{"formula": "monoclinic HfO2", "sg": "P2_1/c", "case": "(In_{Hf} + In_{Hf}) complex, charge -1, spin 1/2, about C1 symmetry", "xc": "r2SCAN on HSE06 geometries", "remark": "this charge is never the stable one", "net spin on all the Hf atoms [electrons]": -0.02, "net spin on all the In atoms [electrons]": -0.01, "net spin on all the O atoms [electrons]": 1.03}